Computed values

Crystal, Symmetry, Case, measured, Functional, Remark, Result
ethylenediamine-assisted hydrolysis of the Si–Si bond in the silicon cluster model Si(OH)3-SiH3 in aqueous solution, -, "3 added explicit waters, c(etchant) = 1 mol/L, along the associative path", -, LC-ωPBE-D3(BJ)/SMD//B3LYP-D4, this method missed its lab check, "Gibbs free energy of the reactant complex relative to the separated reactants at 25 °C -5.5 kJ/mol; Gibbs free energy of the first transition state (Si-O bond formation and 2 H transfers) relative to the separated reactants at 25 °C 49.5 kJ/mol; G_rel of the 1st intermediate (adduct, T = 25 °C, referenced to separated reactants) 37.1 kJ/mol; ΔG(separated reactants → TS2) for Si–Si bond cleavage at 25 °C 51.8 kJ/mol; relative Gibbs energy ΔG of INT2 (bond cleaved, incoming group bound to the central atom, 25 °C, separated reactants as zero) 12.1 kJ/mol; free energy of the third intermediate, with the bond cleaved and a new group attached to the centre, with respect to the isolated reactants at 25 °C 12.1 kJ/mol"
"isolated Ga atom on substrate-free 1H-NbS2 single layer with a through-thickness S divacancy, one S atom missing from each face at the same lateral site", -, -, -, RPBE on rev-vdW-DF2 geometries, not checked against measurements, energy barrier for passing through the monolayer from the landing site 1.53 eV
"bond-breaking step MoO2Cl2* → MoO2Cl* + Cl* on hydrogen-precovered molybdenum (321), 10.8 H nm⁻²", -, lateral cell area: 1.11 nm², -, harmonic transition-state theory on rev-vdW-DF2, "this method missed its lab check on clean surfaces' barriers; a pose with a barely broken bond is lower; an adsorbed state may be short-lived; it may split as it lands; the layer rearranges into a higher form than its reference, and a lower one may exist; may be too fast, as any rise to the separated fragments isn't counted", log₁₀ of the forward rate constant kf (s⁻¹) at 200 °C 12.9; log₁₀ of the forward rate constant kf (s⁻¹) at 300 °C 12.9; log₁₀ of the forward rate constant kf (s⁻¹) at 400 °C 12.9
Ru, "P63/mmc, no. 194", "isolated 0.64 nm thick (0001) slab, 3-atomic-layer slab, ordered N adsorption on the top side at a coverage of 7.9 × 10¹⁴ atoms/cm², conduction along [1-100] at 300 K", -, RPBE on rescaled r²SCAN geometries, not checked against measurements, "ballistic conductance per unit width 12.3 G₀/nm; specific ballistic conductance Gb/A 1.47 ×10¹⁵ S/m²; area-normalized ballistic conductance relative to bulk 1.07; bulk-normalized conductivity (CRTA, same τ as bulk) 0.610; ballistic conductance relative to the clean film along the same crystal direction 0.940"
Sc atom dissolved interstitially in amorphous Al2O3, -, EF − E_VBM = Eg/2, -, r²SCAN, not checked against measurements; a learned potential made the glass, most stable charge state 3 e
uncovered (111) face of rhodium, -, "Cl atom (bonded to Zr, and to Rh of the surface; one of 4 alike) of intact adsorbed ZrCl4, θ = 1.01 nm⁻²", -, PBEsol ΔSCF on r²SCAN+rVV10 geometries, not checked against measurements, Cl 2p3/2 binding energy shift relative to Cl bonded to Zr in gas-phase ZrCl4 (work function of the adsorbate-free surface added) -2.35 eV
"aminated monoclinic HfO2(001), with 3.8 bridging NH2 and 3.8 bridging OH per nm²", -, "reaction NH2* + BuSH → SBu* + NH3 (BuSH = butanethiol), 1.06 nm² cell, gas at 10 Pa", -, transition-state theory on rev-vdW-DF2//r²SCAN+rVV10, this method missed its lab check on sticking probabilities; the slab has a lower form, "Arrhenius activation energy of the surface reaction starting from the adsorbed state at 250 °C 0.39 eV; log10 of the first-order rate constant for reaction of the adsorbed species, in s⁻¹, at 250 °C 8.8; log10 of the rate constant of the reverse reaction in s⁻¹ at 250 °C 11.4; log10 of the reactive sticking coefficient at 250 °C -3.4"
"reaction SiF2(NH3)(g) + e⁻ → SiF(NH3)⁻(g, weakly bound fragment complex) + F(g)", -, -, -, PBE0-D3(BJ)//ωB97X-D3(BJ), not checked against measurements, thermochemical threshold at 0 K 5.93 eV
gaseous Y(nPr)Cl2, -, -, -, PBE0-D3(BJ), -, magnitude of the dipole moment 4.08 D; HOMO level -6.78 eV; calculated E_LUMO − E_HOMO 4.87 eV; zero-point energy (ZPE) 244.9 kJ/mol; standard molar entropy S°_m(298 K) 416 J/(mol K); wavenumber of the strongest IR-active mode in the harmonic approximation 496 cm^-1
α-cristobalite SiO2(101) surface with a single-silanol density of 4.9 nm⁻², -, "reaction O-SiMe2(NMe2)* + MeOH → O-SiMe2(OMe)* + HNMe2 (co-reactant's ligand exchange; following O-H* + SiMe2(NMe2)2 → O-SiMe2(NMe2)* + HNMe2; the grafted Si is bonded to one O of the surface), lateral cell area of 1.63 nm²", -, ωB97M-V//r²SCAN+rVV10 with a CCSD(T) cluster correction, not checked against measurements, adsorption energy before reaction (negative if bound) -0.76 eV; E_rxn (separated products vs. separated reactants) -0.34 eV
ZnInGaO4, "R3m, no. 160", "silicon at the oxygen position (Si_O), site 3a, local environment Zn: 1, In: 3, mean bond length at the site 2.13 Å", -, r²SCAN with HSE06 band edges, a lower state may be missing; an unsure finite-size correction; the host's gap may be too narrow; the carriers probably lie mostly on the host's atoms, (6+/4+) thermodynamic transition level above the valence band edge 1.02 eV; (6+/4+) thermodynamic transition level below the conduction band edge 2.01 eV
In dangling bond (backed by two As and one O) with added F near the interface of HfO2 on In-terminated InAs(001), -, "0.2 Å inside InAs from interface 1, the cation-terminated top InAs (001) surface capped by HfO2", -, r²SCAN, "one site in one model; the site was built around H, so may be tight; a lower structure may be missing; the passivant also bonds to other atoms; not checked against measurements", "passivation energy ΔE_pass w.r.t. molecular F2 at EF − E_VBM = Eg/2 in InAs (< 0 if exothermic) -3.63 eV; passivation reaction energy (negative if exothermic) from HF, releasing 1/2 H2 (Fermi level at mid-gap of InAs) -0.82 eV"
gas-phase ion-pair formation e⁻ + c-C6H12 → C6H11⁺ (SMILES [CH]1CCCCC1) + H⁻ + e⁻, -, parent molecule: cyclohexane, -, B2GP-PLYP-D3(BJ)//ωB97X-D3(BJ), not checked against measurements, thermochemical threshold at 0 K 10.60 eV
bare Si(001)-2×1 surface, -, "reaction GeH3SiH3(g) → GeH3* + SiH3* (dissociative adsorption; the two halves go to opposite ends of two neighbouring dimers) at whichever two nearby dimer atoms give the lowest path (bare Si and bare Si), lateral cell area of 2.36 nm²", -, rev-vdW-DF2//r²SCAN+rVV10, r2SCAN+rVV10 missed its lab check on barriers; other bonds change too, "activation energy with respect to the adsorbed reactant 0.45 eV; ETS − E(separated reactants) -0.23 eV; Ea,rev 2.85 eV; ΔE‡_overall, largest rise from any state to a subsequent one 0.45 eV"
bare (0001) surface of α-Al2O3, -, "surface O atom (bonded to 2 Al, and to W of the adsorbate; 0.6 Å above the adsorbate-free surface's top heavy atom) beside intact adsorbed WF6, θ = 0.73 nm⁻²", -, r²SCAN on r²SCAN+rVV10 geometries, "partly dissociated, with a bond stretched by over 18%; at best metastable, as a reacted form is lower; a bond of the surface opens; less sure, as electrons probably drifted into a level that the hole pulls down", "Bader atomic charge q(O) in the core-hole final state, hole charge counted -0.80 e"
isolated neutral Y–Zr diatomic system, -, lowest-energy spin-unrestricted solution found, -, scalar-relativistic r²SCAN, "spin-contaminated, so the true ground state's may differ", 2M_S at R = 2.4 Å 5
isolated neutral Ni–Zn diatomic system, -, lowest-energy spin-unrestricted solution found, -, scalar-relativistic r²SCAN, -, 2M_S at R = 0.25 Å 2; 2M_S at R = 0.3 Å 2; 2M_S at R = 0.35 Å 0.00; 2M_S at R = 0.4 Å 0.00; 2M_S at R = 0.45 Å 0.00; 2M_S at R = 0.5 Å 0.00
gaseous IrO2Cl, -, name: chlorodioxoiridium, -, ωB97M-V//ωB97X-D3(BJ), not checked against measurements; the double hybrid and the other functionals disagree, VIE 10.74 eV
CoSi2, Fm-3m, "fluorite-type structure, under a constant hydrostatic pressure of 4 GPa, in tension along [111], other stresses relaxed, stress and strain counted from the hydrostatic state", -, RPBE, not checked against measurements; in r2SCAN an instability sets in before the peak, ideal tensile strength (first maximum of the true stress) 33.5 GPa; engineering tensile strain at peak stress 30 %
gaseous ZnMe(NiPr2), -, name: (diisopropylamido)(methyl)zinc, -, PBE0-D3(BJ)//ωB97X-D3(BJ), not checked against measurements; the ion is at best metastable, EA (adiabatic) -0.36 eV; vertical detachment energy (VDE) of the anion 0.59 eV
gaseous Zn(NH2)2, -, name: diamidozinc, -, ωB97M-V without VV10//ωB97X-D3(BJ), -, magnitude of the dipole moment 1.07 D
SnO2 (P42/mnm) with As on 4.17% of the Sn sites (1.1×10²¹ cm⁻³), -, "periodic array of neutral dopants, at the undoped r2SCAN lattice, no spin-orbit coupling", -, TASK on r²SCAN geometries, not checked against measurements, ratio of free-electron concentration to dopant concentration 1
α-AlF3(01-12) with one added AlF3 unit, -, "reaction Al(C2H5)3* → Al(C2H5)3(g) at the added Al atom (originally bonded to 5 F), 1.92 nm² cell", -, rev-vdW-DF2//r²SCAN+rVV10, not checked against measurements; a state may be metastable, E_des of the etch product 1.92 eV
the first intermediate in the aqueous cleavage of the Si-N bond of Si(OH)3-NHSiH3 (a cluster model of silicon nitride) by HF2⁻ with NH4⁺, -, "3 further explicit waters, etchant at 1 mol/L, its parts already together, associative path; at this point: adduct", -, ωB97M-V/SMD//B3LYP-D4, -, WBI(Si–N_leaving) 0.76; partial charge on the central Si from IAO population analysis 1.85 e; IAO partial charge of the leaving nitrogen atom -1.19 e; Wiberg bond order of the new Si–F bond 0.43
Pd5ZnP, "P4/mmm, no. 123", "Fuchs–Sondheimer p = 0, no grain-boundary scattering, averaged over orientations", -, RPBE + a Boltzmann size-effect model, not checked against measurements; its bulk resistivity comes from a calculation that missed its lab check, square-wire resistivity at 295 K and 5 nm linewidth 47.3 μΩ·cm; square-wire resistivity at 295 K and 10 nm linewidth 30.4 μΩ·cm; square-wire resistivity at 295 K and 20 nm linewidth 21.9 μΩ·cm; square-wire resistivity at 295 K and 50 nm linewidth 16.9 μΩ·cm
Si(100)-(2×1):Cl with one Cl per dimer atom versus amorphous SiO2 with 4.1 OH nm⁻², -, "initial uptake of SiHCl3 with no inhibitor, precursor supplied at 10 Pa", -, transition-state theory on r²SCAN+rVV10 (no better than guessing on published processes), "this method missed its lab check on sticking probabilities; first steps on ideal surfaces, not a film's selectivity; one patch of a glass that a learned potential made; the limits are for a further step that takes 1 s or no time; the slab has a lower form; this approach missed its lab check on selectivity; uptake on Cl-terminated Si may be too high", lower bound on log10 of the ratio of the uptake rate on Cl-terminated Si to that on SiO2 at 400 °C -24.3; lower bound on log10 of the ratio of the uptake rate on Cl-terminated Si to that on SiO2 at 500 °C -22.7; lower bound on log10 of the ratio of the uptake rate on Cl-terminated Si to that on SiO2 at 600 °C -21.5; upper bound on log₁₀[r_uptake(Cl-terminated Si)/r_uptake(SiO2)] at T = 400 °C -10.3; upper bound on log₁₀[r_uptake(Cl-terminated Si)/r_uptake(SiO2)] at T = 500 °C -8.8; upper bound on log₁₀[r_uptake(Cl-terminated Si)/r_uptake(SiO2)] at T = 600 °C -7.6
TiSi2, Cmcm, "O trapped at a vacancy of Ti, O next to 3 Si, including the vacancy's formation, O taken from H2O with release of H2, removed Ti referred to the pure element", -, PBEsol on rescaled r²SCAN geometries, not checked against measurements, dissolution energy neglecting zero-point vibrations 3.84 eV; solution energy E_sol with r²SCAN ZPE 3.62 eV
NiSi2, "Fm-3m, no. 225", "(311) face, outer planes as cut: Si/Ni/Si/Si at depths of 0.0/0.4/0.8/1.6 Å", NiSi2 (Fm-3m): work function 5.03 eV, RPBE//rev-vdW-DF2, not checked against measurements, work function φ 4.77 eV
gaseous RuHF5, -, -, -, PBE0-D3(BJ), "a species has a lower, rearranged form", magnitude of the dipole moment 1.34 D; HOMO level -10.49 eV; calculated E_LUMO − E_HOMO 4.12 eV; zero-point energy (ZPE) 50.9 kJ/mol; standard molar entropy S°_m(298 K) 375 J/(mol K); wavenumber of the strongest IR-active mode in the harmonic approximation 727 cm^-1
"polar orthorhombic ZrO2 whose cation sites are 6.25% La and 3.12% Ge, with 1.56% of the O sites vacant to compensate", -, "zero stress, single Zr29La2GeO63 SQS, single domain, axis 1 ∥ long axis, axis 3 ∥ P (fluorite reference)", -, LDA, not checked against measurements, "d33,f (clamped film, along c) -3.45 pm/V"
Pt substituting for one Si atom at a depth of 4.1 Å in Si-terminated NbSi2(10-12), -, -, -, BEEF-vdW on rescaled rev-vdW-DF2 geometries, the same calculation in rev-vdW-DF2 missed its lab check on pure metals, "ΔE_sub (Pt from Pt(s), Si to Si(s)) 1.21 eV"
oxidation of the Ge–Si bond in the SiGe cluster model Ge(SiH3)(OH)2-SiH3 by H2SO5 in aqueous solution, -, "stepwise oxidation mechanism, with 3 additional explicit waters, etchant as a preformed complex at 1 M", -, LC-ωPBE-D3(BJ)/SMD//B3LYP-D4, this method missed its lab check; the change with temperature is unreliable; a lower path may exist; ωB97M-V's barriers for Ge and SiGe are far above those from measured etch rates, log10 of the per-bond transition state theory rate in s⁻¹ at 80 °C with 1 M preformed etchant complex -5.2; log10 of the per-bond transition state theory rate in s⁻¹ at 130 °C with 1 M preformed etchant complex -4.1